Simulation summary

crystal, space group, theory, remark, gap in the paramagnetic DMFT spectral function [eV], m*/m_band (DMFT), Sommerfeld coefficient γ per formula unit from DMFT [mJ/(mol K²)], largest unscreened (instantaneous) local moment along one axis within DMFT [μ_B], maximum persistent local magnetic moment along one axis in the paramagnetic state (DMFT) [μ_B]
La5Ir2, C2/c, "PBEsol+DMFT at 600 K with a fixed double counting, paramagnetic", -, 0.0, 1.01, 18.3, 1.29, 0.04
NiMg₂Pr, "Cmcm, No. 63", "r2SCAN+DMFT at 600 K with a fixed double counting, paramagnetic", 4f levels left out; 4f moments left out, 0.0, 1.06, 6.5, 0.90, 0.02